Calculated properties

At the PBEsol at r2SCAN's lattice level, the C_O–Ga_Al pair in alpha-alumina (C1-symmetric defect with net charge -1) shows a C-Ga bond distance at the defect site of 1.848 Å.
At the r2SCAN + T-matrix and Boltzmann transport level, Pt on Si's site in 4H-SiC (P63mc) (4H polytype, hexagonal (h) Si site, charge +2, no free-carrier scattering, 1e20 defects/cm³, averaged over directions) (remark: this method missed its lab check on dopants that give free carriers) shows a lattice thermal conductivity κ_L at 300 K in the mass-only approximation for defect scattering of 137 W m-1 K-1.
According to DFT (r2SCAN), a Ga atom (neighbours O at 1.79, 1.89 and 1.96 Å; H at 1.61 Å; nearest metal Zn at 2.68 Å; 1.61 Å from the defect) at interstitial H (charge -1; as H on metal; nearest metals Ga at 1.6 Å, Zn at 1.7 Å, In at 2.9 Å, Zn at 3.0 Å and Zn at 3.5 Å) in amorphous-phase InGaZnO4 (remark: not checked against measurements; a learned potential made the glass; usually not the lowest form at this charge; includes a lasting rearrangement of the glass; without the cell's charged background, about 0.2 eV higher per unit of positive charge; with the core hole its sign may differ) has a Ga 1s binding energy shift in the initial-state approximation, relative to the Ga mean in the pristine film of 0.68 eV and a ΔE_B(Ga 1s, initial state) with respect to the same site in the defect-free cell of 0.61 eV.
At the rev-vdW-DF2//r2SCAN+rVV10 level, the etch step (*O)3SiF + HF(g) + H2O(g) → (*O)2SiF2 + *OH + H2O(g) (HF breaking the Si-O back bond, with H2O as the proton's relay) on amorphous SiO2 with 1.4 × 10¹⁴ free OH groups/cm² (reacting Si: initial d(Si-F) = 1.58 Å, d(Si-O) = 1.62, 1.64, 1.66 Å, 1.66 Å bond broken, 1.45 nm² supercell) (remark: r2SCAN+rVV10 missed its lab check on barriers; one patch of a glass that a learned potential made; one site of one small amorphous model; the surface is metastable, as it has a lower form) shows a transition-state energy relative to the separated reactants of -0.67 eV and a reverse barrier from the adsorbed products of 1.45 eV.
According to harmonic transition-state theory on RPBE//rev-vdW-DF2, RhCl(CO)2* + Al* → Rh(CO)2* + AlCl* on the Al/Rh-terminated RhAl(110) surface (remark: close to its periodic image, so may depend on the cell's size) has a lg(k_f/s⁻¹) at 200 °C, site-normalised, unit coverages of 11.2, a lg(k_f/s⁻¹) at 300 °C, site-normalised, unit coverages of 11.6, a lg(k_f/s⁻¹) at 400 °C, site-normalised, unit coverages of 11.9 and a common logarithm of the rate constant of the back reaction in s⁻¹ per site, at 300 °C and unit coverages of -5.9.
According to r2SCAN+rVV10//rev-vdW-DF2, bromine transfer from adsorbed SiBr3I to the Si-terminated TiSi(210) surface (b < c < a setting) to form adsorbed SiBr2I (remark: not checked against measurements) has a reaction energy relative to isolated adsorbed species, without coadsorbate interactions of -1.90 eV.
At the harmonic transition-state theory on r2SCAN+rVV10//rev-vdW-DF2 level, the reaction MoCp2* → Mo(Cp)* + (Cp)* on Si-terminated tetragonal MoSi2(112) (remark: the same calculation in rev-vdW-DF2 missed its lab check on barriers; the surface itself rearranges; the saddle is mainly another motion than the bond's breaking) shows a common logarithm of the rate constant of the back reaction in s⁻¹ per site, at 300 °C and unit coverages of -6.2.
At the RPBE on rescaled rev-vdW-DF2 geometries level, a single germanium atom substituted into the molybdenum lattice 0.7 Å beneath the (111) face (remark: the same calculation in rev-vdW-DF2 missed its lab check on pure metals) shows an E_sub (Ge replacing Mo, solid Ge and Mo as references) of -0.87 eV and an energy of the impurity at this site relative to the same kind of site 5.2 Å deep (negative means more stable here) of -1.34 eV.
According to PBE0-D3(BJ)/SMD//B3LYP-D4, Ge–Ge bond rupture on OH⁻ attack in aqueous medium (germanium represented by the cluster GeH(GeH3)F–GeH3) (3 added explicit waters, c(etchant) = 1 mol/L, along the associative path) (remark: this method missed its lab check; ωB97M-V's barriers for Ge and SiGe are far above those from measured etch rates) has a maximum Gibbs energy rise from the reactants or any minimum to a later transition state at 25 °C of 80.6 kJ mol⁻¹ and a log10 of the reaction rate per bond in 1/s from the Eyring equation at 25 °C with 1 M etchant of -1.3.
At the rev-vdW-DF2 level, a (101) slab of orthorhombic RhSi (rhodium silicide) (Pnma, orthorhombic) (outer planes as cut: Si/Si/Si/Si at depths of 0.0/0.5/1.6/2.0 Å, axes: 5.6 × 3.1 × 6.4 Å) (remark: not checked against measurements; the surface reconstructs far from this termination) shows a work function of 4.91 eV.
At the LAK on r2SCAN geometries level, an O atom (of a hydroxyl; neighbours In at 2.24 Å (which has 6 O), In at 2.25 Å (6 O), In at 2.46 Å (5 O); H at 0.972 Å; 0.97 Å from the defect) at an O vacancy holding two H (charge +2; as one H on metal and a hydroxyl; the missing O was bonded to 4 In; nearest metals In at 2.1 Å, In at 2.2 Å, In at 2.3 Å, In at 2.7 Å and In at 3.6 Å) in amorphous oxide with a metal composition of In:Ga:Zn = 4:1:1 (remark: such values missed their lab check; a learned potential made the glass; includes a lasting rearrangement of the glass) shows a ¹⁷O quadrupolar coupling constant C_Q of -6.43 MHz and an electric field gradient asymmetry parameter of 0.38.
At the LDA on r2SCAN+rVV10 geometries level, F in place of O at the 180° domain wall on (010) in polar orthorhombic (Pca21) HfO2 (with the tetragonal pattern kept and the polar layers in register, charge +1, defect at (0.25, 0.75, 0.25) of the non-polar parent's cell, 3-fold O site, one defect per 53 Å² of wall, wall moving with oxygen staying in its cation tetrahedron) (remark: not checked against measurements; uncorrected for its images' field, which can attract the wall) shows a migration barrier for the domain-wall step through the defect, easier direction of 0.244 eV, an E_b (wall step through the defect, harder direction) of 0.245 eV, a highest overall energy barrier for domain-wall motion past the defect in the easier direction of 0.256 eV and a largest overall uphill energy for the domain wall to get past the defect, harder of the two directions of 0.261 eV.
At the transition-state theory on CCSD(T)//PBE0-D3(BJ) level, the gas-phase reaction SiH3(OiPr) → SiH3(OH) + propene (remark: not checked against measurements) shows a log10 k_uni (s⁻¹) in the high-pressure limit at 200 °C of -15.0, a log10 k_uni (s⁻¹) in the high-pressure limit at 300 °C of -10.0 and a log10 k_uni (s⁻¹) in the high-pressure limit at 400 °C of -6.4.
At the harmonic transition-state theory on RPBE//rev-vdW-DF2 level, the elementary step CH3CH2CH3* → CH3CH2CH2* + H* at the Al/Sc-terminated (111) surface of Al3Sc shows a common logarithm of the rate constant of the back reaction in s⁻¹ per site, at 300 °C and unit coverages of 3.3 and a log10 of the reactive sticking coefficient at 300 °C of -17.4.
At the HSE06 on r2SCAN geometries level, heavily doped Si (Fd-3m) with Sn substituting for 0.781% of the host atoms (3.9×10²⁰ cm⁻³) (neutral dopants in a periodic supercell, undoped r2SCAN lattice parameters, without SOC) (remark: not checked against measurements) shows a number of free charge carriers in the host bands per impurity atom of 0.00, a calculated host E_g without dopants of 1.143 eV and a calculated HOMO–LUMO gap of the doped supercell over the sampled k-points of 1.120 eV.
According to rev-vdW-DF2, the Langmuir–Hinshelwood step acac(a) + N2H4(a) → Hacac(a) + NH2NH(a) over Ir(111) (Hacac: acetylacetone (enol), acac: acetylacetonate) (remark: this method missed its lab check) has an activation energy relative to the separately adsorbed reactants of 0.17 eV.